Simulation summary

- S atom elimination from WSF4 upon gas-phase electron capture to leave the WF4⁻ anion: r²SCAN-D4//ωB97X-D3(BJ) (remark: not checked against measurements) thermodynamic energy threshold E_thr at 0 K 3.41 eV
- gas-phase dissociative electron attachment e⁻ + ScCl2(OiPr) → ScCl2 + OiPr⁻: PBE0-D3(BJ)//ωB97X-D3(BJ) (remark: not checked against measurements) thermodynamic energy threshold E_thr at 0 K 3.45 eV
- the gas-phase dissociative ionization e⁻ + SiH3(OEt) → SiH3 + OEt⁺ (rearranged) + 2 e⁻: r²SCAN-D4//ωB97X-D3(BJ) (remark: not checked against measurements) thermodynamic energy threshold E_thr at 0 K 10.77 eV
- gas-phase EI fragmentation MoF2Cl + e⁻ → [MoF2]⁺ + Cl + 2e⁻: PBE0-D3(BJ)//ωB97X-D3(BJ) (remark: not checked against measurements) thermodynamic energy threshold E_thr at 0 K 12.93 eV